Computed values

| Compound | Space group | Case | Method | Energy of formation [eV per atom] | measured |
|---|---|---|---|---|---|
| RhAgS2 | R3m, rhombohedral | - | r2SCAN+rVV10 | -0.42 | - |
| ScSiS3 | C2/m | - | r²SCAN | -1.39 | - |
| W2Pt | P4/nmm | - | LDA | -0.04 | - |
| Ti4Pt2N3 | P-3m1, trigonal | - | r²SCAN | -1.54 | - |
| zinc blende aluminum arsenide | F-43m, cubic | - | r²SCAN | -0.63 | formation enthalpy -27.8 kcal/mol (298 K) |
| Sn6Bi4La2O21 | Fdd2, orthorhombic | - | r²SCAN | -2.03 | - |
| Al3LiNa3K3Ge2O12 | P1, triclinic | - | r²SCAN | -2.35 | - |
| V27ON26 | P-6m2, hexagonal | no spin | r²SCAN | -1.40 | - |